Task: estimate the r²SCAN result for ZrTi₃Si₄ (Pm) ((001) plane strained biaxially by +1%).
Answer: density of electronic states g(E) within roughly 0.2 eV on either side of the Fermi level 0.282 states/eV per atom, E_strained − E_unstrained 2.507 meV atom⁻¹ and direction-averaged in-plane stress σ_ip (positive for tension) 2.815 GPa

Q: What does PBEsol give for Au₆SnGe (Pmm2)?
A: The density of electronic states g(E) within roughly 0.2 eV on either side of the Fermi level is 0.287 states/eV per atom.

Q: What does LDA give for MnFePd₃Ni₃ (Pmmm) (under uniaxial strain of +2.4% in the [010] direction, other dimensions fixed)?
A: The density of electronic states g(E) within roughly 0.2 eV on either side of the Fermi level is 0.772 states/eV per atom, the spin polarisation in the vicinity of the Fermi level is -39.87 % and the largest on-site spin moment is 3.650 μB.

Q: What does AM05 give for ThIrPb (P6̄2m)?
A: The density of electronic states g(E) within roughly 0.2 eV on either side of the Fermi level is 0.283 states/eV per atom.

Q: What does r²SCAN give for Ge₅Si₂C₃ (R3m) (applied [0001]–[112̄0] shear of +3.6%)?
A: The density of electronic states g(E) within roughly 0.2 eV on either side of the Fermi level is 0.163 states/eV per atom.

Q: What does PBE give for MnCoNi (P3m1)?
A: The density of electronic states g(E) within roughly 0.2 eV on either side of the Fermi level is 1.652 states/eV per atom, the mean Fermi velocity ⟨v_F⟩ is 1.966 10⁵ m/s, the spin polarisation in the vicinity of the Fermi level is 4.98 % and the largest on-site spin moment is 2.376 μB.

Q: What does PBE give for CrTa₃N₄ (R3̄m) (remark: doubtful)?
A: The density of electronic states g(E) within roughly 0.2 eV on either side of the Fermi level is 0.457 states/eV per atom.

Q: What does PBEsol give for Hf3Nb3C4 (P3m1)?
A: The density of electronic states g(E) within roughly 0.2 eV on either side of the Fermi level is 0.499 states/eV per atom.

Q: What does PBE give for Ti₂CN (Pmmn) (ε_[100] = +1.6%, uniaxial)?
A: The density of electronic states g(E) within roughly 0.2 eV on either side of the Fermi level is 0.287 states/eV per atom.

Task: estimate the SCAN result for PtPdSn₈ (C222) (ε_[100] = +1%, uniaxial).
Answer: density of electronic states g(E) within roughly 0.2 eV on either side of the Fermi level 0.318 states/eV per atom

Q: What does WC give for TaRuRhCo (Pmmm) (at p = 7.5 GPa)?
A: The density of electronic states g(E) within roughly 0.2 eV on either side of the Fermi level is 0.912 states/eV per atom and the mean Fermi velocity ⟨v_F⟩ is 3.831 10⁵ m/s.

Q: What does PBEsol give for ZrTiWC (P6̄m2)?
A: The density of electronic states g(E) within roughly 0.2 eV on either side of the Fermi level is 0.832 states/eV per atom.

Task: estimate the r²SCAN result for D022 vanadium trialuminide (I4/mmm) ((001) plane strained biaxially by +1.2%).
Answer: density of electronic states g(E) within roughly 0.2 eV on either side of the Fermi level 0.219 states/eV per atom, mean Fermi velocity ⟨v_F⟩ 1.993 10⁵ m/s, E_strained − E_unstrained 4.031 meV atom⁻¹ and direction-averaged in-plane stress σ_ip (positive for tension) 3.724 GPa

Q: What does PBE give for TaNbAsP (Imm2) (-2.4% biaxial strain in the (010) plane)?
A: The density of electronic states g(E) within roughly 0.2 eV on either side of the Fermi level is 0.142 states/eV per atom, the E_strained − E_unstrained is 16.52 meV atom⁻¹ and the direction-averaged in-plane stress σ_ip (positive for tension) is -6.810 GPa.

Task: estimate the PBEsol result for FeCoB₂ (I4̄m2).
Answer: density of electronic states g(E) within roughly 0.2 eV on either side of the Fermi level 0.556 states/eV per atom, spin polarisation in the vicinity of the Fermi level -43.87 % and largest on-site spin moment 1.431 μB

Task: estimate the LDA result for PrOCl (P4/nmm).
Answer: density of electronic states g(E) within roughly 0.2 eV on either side of the Fermi level 3.366 states/eV per atom, spin polarisation in the vicinity of the Fermi level 100 % and largest on-site spin moment 1.899 μB